Computed values

We ran r2SCAN+SOC on ordered Ge0.75Sn0.25 (#115) and found that its D(E) averaged from about 0.2 eV below to about 0.2 eV above EF is 0.031 states/eV per atom. We ran DFT-r2SCAN on NbTa2Mo (#225) (fixed NbW2Mo cell) and found that its D(E) averaged from about 0.2 eV below to about 0.2 eV above EF is 0.979 states/eV per atom, its average electron speed at the Fermi level is 6.508 10⁵ m/s, its ħω_p (directional average) is 8.964 eV and its ρ × λ (directional average) is 4.717 10⁻¹⁶ Ω m². When In2Al3N3P2 (#160) (fixed Ga2Al3N3P2 cell) is calculated with BLYP, the D(E) averaged from about 0.2 eV below to about 0.2 eV above EF is 0.106 states/eV per atom. When MoAlB4 (P6/mmm) is calculated with DFT-PBEsol, the D(E) averaged from about 0.2 eV below to about 0.2 eV above EF is 0.378 states/eV per atom. When VMoNbS6 (Cm) (+2% biaxial strain in the (001) plane, other dimensions held) is calculated with rVV10, the D(E) averaged from about 0.2 eV below to about 0.2 eV above EF is 0.511 states/eV per atom, the strain energy is 10.66 meV per atom and the average in-plane normal stress (+ tensile, − compressive) is 4.212 GPa. We ran DFT-HSE06 on BaMg3La2 (#123) (uniaxial [110] strain of -4.5%) and found that its D(E) averaged from about 0.2 eV below to about 0.2 eV above EF is 0.794 states/eV per atom, its strain energy is 9.945 meV per atom and its uniaxial stress (+ tensile, − compressive) is -1.865 GPa. When NbGa (#63) ((010) in-plane biaxial strain of -0.5%) is calculated with DFT-PBEsol (remark: doubtful: the average over energy may be far from the value at the Fermi level itself, and can even change the other way), the D(E) averaged from about 0.2 eV below to about 0.2 eV above EF is 0.264 states/eV per atom. We ran DFT-r2SCAN on MgAg2Al2 (#12) ((001) in-plane biaxial strain of +2.4%) and found that its D(E) averaged from about 0.2 eV below to about 0.2 eV above EF is 0.228 states/eV per atom and its average in-plane normal stress (+ tensile, − compressive) is 2.449 GPa. When Au2InCuSb2 (#160) is calculated with DFT-PBEsol, the D(E) averaged from about 0.2 eV below to about 0.2 eV above EF is 0.431 states/eV per atom. When ordered ZrTiGe0.5Si0.5 (#99) (+2% biaxial strain parallel to (001), zero out-of-plane strain) is calculated with LAK, the D(E) averaged from about 0.2 eV below to about 0.2 eV above EF is 0.831 states/eV per atom, the strain energy is 14.16 meV per atom and the average in-plane normal stress (+ tensile, − compressive) is 5.760 GPa. We ran DFT-r2SCAN on NbVN2 (#44) (uniaxial [001] strain of +2.4%) and found that its D(E) averaged from about 0.2 eV below to about 0.2 eV above EF is 0.116 states/eV per atom, its strain energy is 8.804 meV per atom and its uniaxial stress (+ tensile, − compressive) is 12.02 GPa. We ran BEEF-vdW on Hf4InGeN2 (#187) (fixed Hf4InSnN2 cell) and found that its D(E) averaged from about 0.2 eV below to about 0.2 eV above EF is 0.390 states/eV per atom.